| crystal | symmetry | method | remark | ΔH_mix relative to Zr5Pt3 (P-4m2) and Zr5Ni3 (P-4m2) [meV per atom] |
|---|---|---|---|---|
| Zr5NiPt2 | P-4m2 | SevenNet-0 (machine-learned potential) | doubtful: the cell and its end members may not have kept one structure | -23.14 |